First-principles data

| Formula | Space group | Case | Method | e²qQ/h for ⁶⁹Ga [MHz] | net spin within the atom's Voronoi cell [electrons] |
|---|---|---|---|---|---|
| wurtzite gallium nitride | P63mc | Ga-site B, charge +1, spin 1/2, about C3v symmetry, nucleus: Ga with 4 N at 1.93 to 1.94 Å, 1.93 Å from the atom with the most spin, mean of 3 alike | r²SCAN on HSE06 geometries | 12.0 | -0.006 |